Simulation summary

compound & symmetry & case & method & result \\
\hline
WMoRuRh & P4/mmm & superlattice with a 2 + 2 repeat & r2SCAN meta-GGA & mean density of states in a window of roughly ±0.4 eV centred on E$_{F}$ 0.767 states/eV per atom \\
TaNiPt & C2/m & 2 + 2 superlattice & DFT (PBEsol) & E$_{f}$ -0.51 eV per atom \\